Cu2Mg2Ba3As4 [P-3m1], +1% axial strain in the [11-20] direction | r2SCAN | theoretical E_gap 0.4 eV